Computed values

Measurements on SiO2 (amorphous) find a Young's modulus of 70 GPa (bulk), a longitudinal speed of sound of 5.96 km/s (typical value for silica optical fibre) and a transverse speed of sound of 3764 m/s (293 K, fused silica). Measurements on SiO2 (amorphous, fused quartz) find a shear modulus of 31.2 GPa (298 K). Measurements on SiO2 (amorphous, vitreous) find a Poisson's ratio of 0.17 (298 K). DFT (r2SCAN) predicts that SiO2 [C2221] has a shear modulus (Hill average) of 27.67 GPa, a Young's modulus (Hill average) of 56.90 GPa, a Poisson's ratio (Hill average) of 0.028, a longitudinal speed of sound in a polycrystal of 5.061 km/s and a transverse speed of sound in a polycrystal of 3.526 km/s. DFT (LDA) gives NbRuMo2 [Imm2] a density of states within about 0.2 eV of the Fermi level of 0.999 states/eV per atom and a mean Fermi velocity of 3.745 10⁵ m/s. r2SCAN+D3(BJ) gives MgCdZn5Se7 [R3m] a volume of 24 Å³/atom. r2SCAN+rVV10 predicts that Ni2VPO7 [Cm] has a formation energy of -2.1 eV/atom. DFT (r2SCAN) gives ordered CdSe0.8Te0.2 [C2/m] a density of states within about 0.2 eV of the Fermi level of 0.110 states/eV per atom. r2SCAN+D3(BJ)-ATM gives RbKAu2Se2 [Amm2] a mean electronic relative permittivity of 4.484 and a long-wavelength refractive index (mean over directions) of 2.118. PET-OMat-S (machine-learned potential) predicts that HfRhPdCu [Pmmm] (remark: without LO-TO splitting) has a highest zone-center phonon of 207 cm-1. DFT (PBEsol) predicts that barium aluminum tantalate [Fm-3m] has a density of 7.682 g/cm³, a mean distance to the nearest neighbour of 2.138 Å, a lattice constant a of 7.938 Å and a mean distance from the Ba site to its 3 nearest neighbours of 2.807 Å. DFT (PBEsol) predicts that IrAl6Si2 [P-62m] has a bulk modulus of 111 GPa. TASK gives VMoSSe3 [P3m1] (in the TaMoSSe3 lattice) a largest spin moment on one atom of 1.378 μB. DFT (PBEsol) predicts that Cd5S2SeTe2 [R3m] has a bulk modulus of 49 GPa. DFT (PBEsol) gives CrB-type nickel monoboride a density of states within about 0.2 eV of the Fermi level of 0.282 states/eV per atom, a mean Fermi velocity of 4.839 10⁵ m/s, a shear modulus (Hill average) of 117.2 GPa, a Young's modulus (Hill average) of 308.9 GPa, a Poisson's ratio (Hill average) of 0.318 and a longitudinal speed of sound in a polycrystal of 7.727 km/s. DFT (PBEsol) predicts that Mg2Zn3S3Se2 [R3m] has a volume of 22 Å³/atom. LAK gives AuIrO2 [P6_3/mmc] a hole mass (harmonic mean over directions) of 2.271 m_e. DFT (r2SCAN) gives MoPd4 [R-3m] (biaxially strained by +0.75% in the (0001) plane) a density of states within about 0.2 eV of the Fermi level of 1.248 states/eV per atom, an energy relative to the unstrained cell of 2.156 meV/atom and a mean in-plane stress, positive in tension of 2.932 GPa. hybrid DFT (HSE06) gives SrAgAuGe2 [I-4m2] a formation energy of -0.4 eV/atom. hybrid DFT (HSE06) predicts that β-molybdenum digermanide [I4/mmm] (+0.8% strain applied along the [001] axis) has a density of states within about 0.2 eV of the Fermi level of 0.081 states/eV per atom, an energy relative to the unstrained cell of 1.108 meV/atom and a uniaxial stress, positive in tension of 2.917 GPa. PET-OMAD-S (machine-learned potential) gives Pb3Ge11 [R3m] an elastic constant C44 of 19.34 GPa, a Poisson's ratio (Hill average) of 0.307, a longitudinal speed of sound in a polycrystal of 3.534 km/s, a transverse speed of sound in a polycrystal of 1.866 km/s and an elastic Debye temperature of 208.4 K. rSCAN gives Ga4PAsSb2 [Pmm2] a hole mass (harmonic mean over directions) of 0.077 m_e. DFT (r2SCAN) gives ordered In0.2Ga0.8P [I-4] a volume of 21 Å³/atom. SCAN predicts that Cs2K2OBr2 [I4/mmm] has a formation energy of -1.7 eV/atom. DFT (r2SCAN) gives ScCo3C [Pm-3m] (in the ScRh3C lattice) a magnetic moment of 0.8 μB/atom. DFT (PBEsol) gives NiAs-type NbS [P63/mmc] (+3% biaxial strain in the (10-10) plane, other dimensions held) a lowest optical phonon at the zone centre (negative if imaginary) of 124.5 cm⁻¹. r2SCAN+D3(BJ) predicts that NaH2I [Pmmn] (remark: doubtful) has a hole mass (harmonic mean over directions) of 1.290 m_e.